Calculations on Zr6RhPt (space group I4/mmm, tetragonal) with r2SCAN yield a product of resistivity and electron mean free path along the least favourable axis of 15.6 ×10⁻¹⁶ Ω m².

Calculations on C8H11Cl3CuN4O3 (space group P-1) with r²SCAN+rVV10 yield an energy above hull (E_hull) of 175 meV per atom, an E_coh per atom of 4.54 eV/atom and a crystal density of 1.97 g cm⁻³.

With r²SCAN+U, we obtain for CuNiRhO4 (space group Imma, orthorhombic) a heat of formation of -0.96 eV/atom.

Calculations on Mn2ZrS4 (space group P4122) with r2SCAN yield an elastic shear modulus of 26.0 GPa, an E of 69.5 GPa, a negative ratio of transverse to axial strain of 0.33, a crystal density of 3.73 g cm⁻³, a bulk modulus (K) of 70.0 GPa and an elastic anisotropy index Aᵁ of 0.59.

Calculations on Mo3SCl7 (space group P3m1, trigonal) with r²SCAN+U+rVV10 shifted to the HSE06 gap yield a long-wavelength refractive index of 2.17, an ε∞ of 4.70, an index of refraction at 589 nm of 2.28, a long-wavelength Δn of 0.125, a birefringence (λ = 589 nm) of 0.159 and a photon energy at which the direct absorption coefficient reaches 1 μm⁻¹ of 2.94 eV.

With r²SCAN+U, we obtain for Zn2Fe(PO4)2 (space group P-1, triclinic) a 3d orbital population per Zn atom (occupied states) of 9.9, a normalized first moment of the occupied Zn 3d projected density of states about the VBM of -5.56 eV, a 3d orbital population per Fe atom (occupied states) of 6.1, a normalized first moment of the occupied Fe 3d projected density of states about the VBM of -3.26 eV, a 3p orbital population per P atom (occupied states) of 1.1 and a normalized first moment of the occupied P 3p projected density of states about the VBM of -6.79 eV.

Calculations on Y6Ge2TeSe3 (space group C2/m) with r²SCAN+rVV10 yield a 4d orbital population per Y atom (occupied states) of 2.0, a 4s orbital population per Ge atom (occupied states) of 1.3, a centroid of the occupied Ge 4s PDOS (EF = 0) of -8.38 eV, a 4p orbital population per Ge atom (occupied states) of 3.3, a centroid of the occupied Ge 4p PDOS (EF = 0) of -1.93 eV and a 5s orbital population per Te atom (occupied states) of 1.6.

Calculations on YPtSn (space group Pnma, orthorhombic) with r2SCAN yield an Y 4d partial density of states at the Fermi level per eV per Y atom of 0.56, a Pt 5d partial density of states at the Fermi level per eV per Pt atom of 0.19, a Sn 5s partial density of states at the Fermi level per eV per Sn atom of 0.028 and a Sn 5p partial density of states at the Fermi level per eV per Sn atom of 0.35.

With r2SCAN, we obtain for Ba3Pd4Zn7 (space group C2/m) a CIELAB lightness L* of 81, a colour parameter a* of -1, a CIE 1976 b* coordinate of 10 and a CIE 1976 a,b chroma of 10.

With r2SCAN, we obtain for Sc2Ru4Ga3 (space group C2/m, monoclinic) an average imaginary part of the interband relative permittivity (800–2500 nm) of 35.

Calculations on SrAsO3 (space group P1) with r2SCAN yield a mean atomic volume of 16.8 Å³/atom.

Calculations on the 193Ir Mössbauer parameters of Ta6MoIr (space group I4/mmm, tetragonal) with r2SCAN yield an Ir isomer shift relative to Ir metal of 1.22 mm/s.

Calculations on Fr4Ag3F10 (space group I4/mmm, tetragonal) with r2SCAN yield a 4d orbital population per Ag atom (occupied states) of 9.4, a centroid of the occupied Ag 4d PDOS (EF = 0) of -2.76 eV, a 2p orbital population per F atom (occupied states) of 5.7 and a centroid of the occupied F 2p PDOS (EF = 0) of -3.16 eV.

With r2SCAN, we obtain for Ti2RhIr5 (space group Amm2, orthorhombic) an interband imaginary permittivity ε″ at 0.5 eV of 83, an interband imaginary permittivity ε″ at 0.75 eV of 49, an interband imaginary permittivity ε″ at 1 eV of 29, an interband imaginary permittivity ε″ at 1.25 eV of 26, an interband imaginary permittivity ε″ at 1.5 eV of 32 and an interband imaginary permittivity ε″ at 2 eV of 34.

Calculations on OsBr6F2 (space group P2_1/c, monoclinic) with r²SCAN+rVV10 yield a mean atomic volume of 26.6 Å³/atom.

Calculations on Ti3NiC (space group Cmcm, orthorhombic) with r2SCAN yield a mean atomic volume of 13.2 Å³/atom.

Calculations on TlLuMnSe3 (space group Cmcm, orthorhombic) with r²SCAN+rVV10 yield a principal EFG component Vzz at the Mn site of -3.61 ×10²¹ V/m², an EFG asymmetry parameter η at the Mn site of 0.04, an absolute value of eQV_zz/h at the manganese nucleus of 28.8 MHz and a highest nuclear quadrupole resonance frequency of manganese of 8.65 MHz.

With r2SCAN, we obtain for ZrTaC2 (space group P4/mmm, tetragonal) a principal EFG component Vzz at the Zr site of 1.04 ×10²¹ V/m², an EFG asymmetry parameter η at the Zr site of 0.00, an absolute value of eQV_zz/h at the zirconium nucleus of 4.42 MHz, a highest nuclear quadrupole resonance frequency of zirconium of 1.33 MHz, a principal EFG component Vzz at the Ta site of -7.61 ×10²¹ V/m² and an EFG asymmetry parameter η at the Ta site of 0.00.

With r2SCAN, we obtain for Zr4IrGa (space group I422) a N(EF) of 0.72 per eV per atom.

With HSE06, we obtain for Cs3Rb(O2)4 (space group I-42m, tetragonal) a largest unsigned sphere-projected magnetic moment among oxygen sites of 0.32 μB.

Calculations on Ti5WGa4 (space group P4/mmm, tetragonal) with r2SCAN yield a 4p orbital population per Ga atom (occupied states) of 2.4 and a centroid of the occupied Ga 4p PDOS (EF = 0) of -3.14 eV.

Calculations on C18H16O4 (space group P-1) with r²SCAN+rVV10 yield a nearest-neighbour bond length d(C–H) of 1.08 Å, a nearest-neighbour bond length d(C–O) of 1.21 Å and a dNN(C–C) of 1.38 Å.

Calculations on CuCo2(PO4)2 (space group P-1, triclinic) with r²SCAN+U shifted to the HSE06 gap yield a refractive index at 589 nm at 18° to the c axis of 1.71, a RI at 589 nm (vibration direction 23° from b) of 1.81 and an index of refraction at 40° to the a-axis for a wavelength of 589 nm of 1.87.

Calculations on MgNi2IrO6 (space group R3, rhombohedral) with r²SCAN+U shifted to the HSE06 gap yield an ordinary-ray index of refraction at a wavelength of 589 nm of 2.60 and a nc(589 nm) of 2.40.

With r²SCAN+rVV10, we obtain for C7H5CuN4S (space group P2_1/c, monoclinic) an absolute value of eQV_zz/h at the sulfur nucleus of 36.9 MHz and a highest nuclear quadrupole resonance frequency of sulfur of 19.4 MHz.

With r2SCAN, we obtain for HfNbIr2 (space group P4/mmm, tetragonal) an average volume of hafnium atoms by Bader partitioning of 12.0 Å^3, an average volume of niobium atoms by Bader partitioning of 13.1 Å^3 and an average volume of iridium atoms by Bader partitioning of 20.6 Å^3.

With r2SCAN, we obtain for Ca2Ni3RhGe4 (space group P-4m2, tetragonal) (remark: metallic, and in good metals electrons carry most of the heat) a B/G of 2.15, a P-wave velocity VP of 5.28 km/s, a shear wave velocity of 2.83 km/s, a vm of 3.16 km/s, a Debye temperature of 371 K and a minimum lattice thermal conductivity of 0.94 W m⁻¹ K⁻¹.

Calculations on C9H10Cl2CuN2 (space group P-1, triclinic) with r²SCAN+rVV10 yield an electron DOS effective mass of 17 m0, a conduction-band effective DOS at room temperature of 1.8e+21 cm⁻³, a separation between the lowest conduction band and the next one of the same spin of 0.99 eV, a hole effective mass of 33 m0, a hole DOS mass mdh of 15 m0 and a Nv at room temperature of 1.4e+21 cm⁻³.

With r²SCAN+rVV10, we obtain for Cs4InSbBr12 (space group P4/mmm, tetragonal) a ⟨q_Bader⟩(Cs) of 0.85 e, a ⟨q_Bader⟩(In) of 1.52 e, a ⟨q_Bader⟩(Sb) of 1.80 e and a ⟨q_Bader⟩(Br) of -0.56 e.

Calculations on Ba2SrNpS6 (space group P2_1/c, monoclinic) with r²SCAN+rVV10 yield a maximum sphere-projected spin moment of 1.60 μB and an E(best non-AM order) − E(best AM order) of -1.7 meV per magnetic atom.

With r2SCAN, we obtain for Sc3Ni3Ga (space group Cmcm, orthorhombic) a mean atomic volume of 16.0 Å³/atom.

Calculations on KBeAsO4 (space group I-4, tetragonal) with r²SCAN shifted to the HSE06 gap yield a long-wavelength refractive index of 1.60, an ε∞ of 2.55, an index of refraction at 589 nm of 1.61, a long-wavelength Δn of 0.007, a birefringence (λ = 589 nm) of 0.007 and an Abbe number (νd) of 65.